{"compound": "HfZrO4", "space_group": "Pc", "system": "silver substituting for hafnium, polar orthorhombic phase, Hf and Zr in alternate (001) planes, charge 0, spin 1/2, about C1 symmetry, nucleus: Zr with 7 O at 2.09 to 2.26 Å, 2.09 Å from the atom with the most spin", "method": "HSE06", "remark": "hardly checked against measurements for such a metal; the isotropic part lacks core polarization", "Zr-91 spin-dipolar hyperfine constant A_dip (A∥ = A_iso + 2A_dip) [MHz]": -0.81}
{"compound": "monoclinic ZrO2", "system": "nickel substituting for zirconium, charge +1, spin 1/2, about C1 symmetry, nucleus: Zr with 7 O at 2.04 to 2.26 Å, 4.23 Å from the atom with the most spin", "method": "r2SCAN on HSE06 geometries", "remark": "hardly checked against measurements for such a metal; a lower, rearranged state exists; the isotropic part lacks core polarization; in a test radical the isotropic part was over 25% off the all-electron value", "Zr-91 spin-dipolar hyperfine constant A_dip (A∥ = A_iso + 2A_dip) [MHz]": -0.27}